Calculated properties

Formula; Symmetry; System; Theory; Mean relative phonon linewidth at 300 K (BTE, machine-learning potential) [%]; Relative coherence contribution to the lattice thermal conductivity at 300 K (BTE, machine-learned potential) [%]; MLIP-BTE ratio of four-phonon to total scattering for heat-conducting modes at T = 300 K [%]; Phonon MFP at 50% of cumulative κL at 300 K from the Boltzmann transport equation with an MLIP [nm]
LuVGe; I4/mmm; temperature: 300; Boltzmann equation in PET-OMat, on a structure that the potential relaxed and DFT didn't; 1.40; 2.00; 5.0; 28.3
RbLi5Ca3B21F6; P4/mmm; temperature: 300; Boltzmann equation in PET-MAD, on a structure that the potential relaxed and DFT didn't; 5.40; 16.00; 9.0; 11.7